PBEsol predicts that Hf$_3$Ru$_3$BP$_2$ (P$\bar{6}$2m) has a lowest optical phonon at the zone centre (negative if imaginary) of 111.0 cm⁻¹.